At the r2SCAN meta-GGA level, ScMoO4Br (C2/m) shows a VB1–VB2 splitting of 0.44 eV.

According to r2SCAN meta-GGA, ZrPd3Au3 intermetallic (P6_3/m, #176) has a Zr 4d contribution to N(EF) in states per eV per Zr atom of 0.66, a Pd 4d contribution to N(EF) in states per eV per Pd atom of 0.29 and an Au 5d contribution to N(EF) in states per eV per Au atom of 0.074.